[r2SCAN on HSE06 geometries] Si, substitutional sulfur atom complexed with a substitutional nitrogen atom (S_Si–N_Si), charge 0, spin 1/2, about C3v symmetry, nucleus: Si with 1 N at 1.83 Å and 3 Si at 2.36 to 2.42 Å, 4.58 Å from the atom with the most spin, mean of 3 alike (remark: the cell is far too small for this state; sensitive to the k-mesh): atomic spin population (Voronoi partitioning) = 0.021 electrons